formula	space group	functional	mean atomic volume [Å³ per atom]
PbTl2I4	C2/m	DFT (PBEsol)	42.6
SnPb4Se4Te	R-3m	PET-MAD-S 1.6 (machine-learned potential)	30.3
KNaTaNbS6	P1	DFT (PBEsol)	22.1
ZrSSe	Pmn21	r2SCAN+D3(BJ)	24.6